Computed values

| Compound | System | Functional | Remark | Separation between the Te under attack and the departing O [Å] | Distance between the attacked Te and the F of the molecule [Å] | F–H distance (F from the molecule, H the transferred atom) [Å] | O(leaving)–H(transferred) distance [Å] |
|---|---|---|---|---|---|---|---|
| TeO2 (amorphous) | reaction Te-O + HF → Te-F + H-O of one molecule with one Te-O bond, at one typical 1.99 Å bond of the attacked TeO4 unit, leaving O shared by 2 Te with a bond angle of 126°, product-state values | r2SCAN+rVV10 | a learned potential made the glass; other bonds change too; the molecule splits at another bond first; the attacked bond doesn't fully break | 1.99 | 2.13 | 2.15 | 0.99 |